Calculated properties

AM05 gives CaMg (Pnma) a theoretical band gap of 0.00 eV.